First-principles data

crystal  case  functional  remark  segregation energy from a substitutional site in bulk Al3Sc (negative if bound) (most stable site) [eV]
Si substituting for Al at the Σ3 (112)[1-10] symmetric tilt grain boundary in L12 Al3Sc  one solute atom per 1.64 nm²  r2SCAN meta-GGA  not checked against measurements  -0.65